First-principles data

MnZrO3 in R3c, +0.75% biaxial strain in the (0001) plane | rigid-ion Morse (force field) | volume: 12.5 Å³/atom
Al4InN5 in Imm2 | LDA | volume: 11.1 Å³/atom
GaSc3O in Pmmm | HISS | volume: 16.8 Å³/atom
Lu8O8H7F in R3m, at 20 GPa | PET-MAD-S 1.6+D3(BJ) (machine-learned potential) | volume: 10.3 Å³/atom
Nb2HfTaC2N2 in C2/m | SevenNet-0 (machine-learned potential) | volume: 11.4 Å³/atom
Sn2Al2BaO8 in P-3 | SevenNet-l3i5 (machine-learned potential) | volume: 18.0 Å³/atom
tungsten difluoride dioxide in Cmcm | r²SCAN+rVV10 | volume: 12.3 Å³/atom
Ir4Zr4Si3Ge in Pm | PBEsol | volume: 16.0 Å³/atom
SnZn3O in Pm-3m | HSE06 | volume: 15.9 Å³/atom
SbVO4 in Cmc21 | PBEsol | volume: 12.4 Å³/atom
MoMnSc2O6 in R3 | r2SCAN | volume: 11.6 Å³/atom
AuPdPt2Mg4 in R-3m | LDA | volume: 15.4 Å³/atom